Ca<sub>2</sub>LaY intermetallic (P4mm, No. 99), (110) facet, t<sub>film</sub> = 7.9 Å by DFT-HSE06 (remark: doubtful: it includes the strain energy of another functional's geometry) => surface energy 0.62 J/m^2
Ni<sub>7</sub>Sn intermetallic (P-6m2, No. 187), point defect Au<sub>Ni</sub> (site 1 of 3), substituted fraction x = 1/21 by DFT-HSE06 (remark: doubtful) => ΔE<sub>sub</sub> 0.04 eV
yttrium cobalt germanide YCo<sub>2</sub>Ge<sub>2</sub> (P4/nmm, No. 129) by SG4 => volume per atom 15.2 Å³/atom
Sr2Au3Sn4Ge (C222), Pt substituting for Au (5-fold site), 1 in 9 by DFT-PBEsol => ΔE<sub>sub</sub> -0.72 eV
iron silicide Fe<sub>13</sub>Si<sub>3</sub> (Pm-3m, No. 221), point defect V<sub>Fe</sub><sup>0</sup> (site 2 of 4), Fe-rich environment, 32 atoms per supercell by DFT-HSE06 (remark: doubtful: it includes the strain energy of another functional's geometry) => defect formation energy 1.68 eV
Pb<sub>3</sub>MgS<sub>3</sub>Se(010) (Cm, No. 8), t<sub>film</sub> = 6.1 Å by TASK => E<sub>vac</sub> − E<sub>VBM</sub> 4.69 eV
Y<sub>3</sub>AsS<sub>2</sub>(10-10) (P-3m1, No. 164), t<sub>film</sub> = 3.4 Å by DFT-r2SCAN => average nearest-neighbor distance 2.627 Å, extent of the slab's atomic coordinates along the surface normal 3.069 Å, shortest interatomic distance 2.577 Å
rubidium aluminum sulfide RbAlS<sub>2</sub> (C2, No. 5), point defect V<sub>Rb</sub><sup>0</sup>, vs. pure elements, 32 atoms/cell by MS-B86bl (remark: doubtful: it includes the strain energy of another functional's geometry) => defect formation energy 3.66 eV
HgPF<sub>6</sub>Br (P1, No. 1) by r2SCAN+D3(BJ) => volume per atom 15.6 Å³/atom
Sc5SiS5 (C2/m), Y substituting for Sc (site 1 of 3), 1 in 20 by DFT-r2SCAN => ΔE<sub>sub</sub> -0.16 eV
BiSb2GaTe6 (Cm), neutral Te vacancy (site 5 of 6), 30-atom cell by DFT (LDA) (remark: doubtful: the average over energy may be far from the value at the Fermi level itself, and can even change the other way) => density of electronic states g(E) within roughly 0.4 eV on either side of the Fermi level 0.331 states/eV per atom
chromium tantalum carbide Cr<sub>2</sub>Ta<sub>2</sub>C<sub>3</sub> (P-1, No. 2) by PBEsol+DMFT => largest local d moment surviving at long times in the paramagnet 0.217 Bohr magnetons, maximum short-time (τ = 0) d-shell moment 1.893 Bohr magnetons
SrMg2Bi2 (C2/m) by DFT-r2SCAN => shortest interatomic distance 2.940 Å
BaGa<sub>4</sub> intermetallic (I4/mmm, No. 139), (100) facet, t<sub>film</sub> = 6.8 Å by DFT-PBEsol => work function 3.73 eV
Zn<sub>3</sub>Hg<sub>2</sub>SeTe<sub>4</sub> (Cm, No. 8), point defect Sb<sub>Te</sub> (site 3 of 4), substituted fraction x = 1/12 by DFT-PBEsol => theoretical HOMO-LUMO gap 0.000 eV
Mo<sub>4</sub>S<sub>3</sub>Se<sub>2</sub>Te<sub>3</sub> (Pm, No. 6), point defect V<sub>Mo</sub><sup>0</sup> (next to 4 S and 2 Te), calculated in a cell of 24 atoms by rVV10 => theoretical HOMO-LUMO gap 0.000 eV